Computed values

| Formula | Symmetry | Case | Method | Result | experiment |
|---|---|---|---|---|---|
| MnCoIn2 | P4/mmm | - | LDA | near-Fermi-level density of states (DOS, window half-width ≈ 0.4 eV) 1.015 states/eV per atom; spin polarization around the Fermi energy -57.50 %; largest local spin magnetic moment μ_spin 3.523 μB | - |
| B2 NiAl | Pm-3m | (110) surface, 6.0 Å film | LDA | theoretical electronic band gap 0.00 eV | bulk NiAl (CsCl structure, Pm-3m): band gap = 0 eV (metallic, no gap) |
| WZ InP | - | (10-10) surface, film thickness 14.4 Å | PBE | ionization energy 5.29 eV | InP (F-43m): ionisation energy = 5.7 eV (photoemission threshold) |
| InS | C2/m | nanosheet, 1L nanosheet | HSE06@PBE | E_vac − E_CBM 3.47 eV | - |